Task: estimate the r2SCAN result for Ni<sub>8</sub>La<sub>3</sub>Ca (R3m).
Answer: states at the Fermi level per eV per atom of its element (Ca 3d) 0.18, states at the Fermi level per eV per atom of its element (La 5d) 0.36, states at the Fermi level per eV per atom of its element (La 4f) 0.048 and states at the Fermi level per eV per atom of its element (Ni 3d) 0.47

Task: estimate the r2SCAN result for GaCa<sub>3</sub>P<sub>3</sub> (Cmce).
Answer: nearest neighbours (Ga–P) 2.37 Å and nearest neighbours (Ca–P) 2.90 Å